First-principles data

At the r²SCAN level, Ir5 Mn1 Ti2 (Amm2) shows a density of 16.03 g/cm³, a mean distance to the nearest neighbour of 2.681 Å, a lattice constant a of 4.412 Å, a lattice constant b of 5.569 Å, a lattice constant c of 9.377 Å and a mean distance from the Ti site to its 12 nearest neighbours of 2.738 Å.
According to r²SCAN, Al3 Cu1 Ir4 (Pmmm) has a density of 14.31 g/cm³, a mean distance to the nearest neighbour of 2.561 Å, a lattice constant a of 2.984 Å, a lattice constant b of 4.213 Å, a lattice constant c of 8.435 Å and a mean distance from the Ir site to its 12 nearest neighbours of 2.712 Å.
According to r²SCAN, Pt2 Sn1 Zr1 (P4<sub>2</sub>/mmc) has a density of 13.21 g/cm³, a mean distance to the nearest neighbour of 2.845 Å, a lattice constant a of 6.797 Å, a lattice constant c of 6.528 Å and a mean distance from the Sn site to its first shell of neighbours of 3.074 Å.
According to r2SCAN+rVV10, ZrS2 (R-3m) has a density of 3.723 g/cm³, a mean distance to the nearest neighbour of 2.566 Å, a lattice constant a of 3.676 Å, a lattice constant c of 35.52 Å and a mean distance from the Zr site to its 6 nearest neighbours of 2.566 Å. Experiment gives ZrS2 (hexagonal, P-3m1) a density of 3.87 g/cm³.
At the PBEsol level, Ho1 In1 Se2 (R-3m) shows a density of 6.813 g/cm³, a mean distance to the nearest neighbour of 2.925 Å, a lattice constant a of 4.086 Å and a mean distance from the In site to its 6 nearest neighbours of 3.153 Å.
At the PBEsol level, Na2 Se2 Sr1 (P-3m1) shows a density of 3.552 g/cm³, a mean distance to the nearest neighbour of 2.915 Å, a lattice constant a of 4.591 Å, a lattice constant c of 7.467 Å and a mean distance from the Na site to its 4 nearest neighbours of 2.888 Å.
At the PBEsol level, As1 Pu1 Te1 (P4/nmm) shows a density of 10.34 g/cm³, a mean distance to the nearest neighbour of 2.971 Å, a lattice constant a of 4.070 Å, a lattice constant c of 8.656 Å and a mean distance from the Pu site to its 9 nearest neighbours of 3.047 Å. In the lab, it shows a = 4.266, c = 9.067 Å (ZrSiS type).
At the r²SCAN level, La1 Ru1 Si2 V1 (I-4m2) shows a density of 6.379 g/cm³, a mean distance to the nearest neighbour of 2.600 Å, a lattice constant a of 4.118 Å, a lattice constant c of 10.65 Å and a mean distance from the V site to its 4 nearest neighbours of 2.448 Å.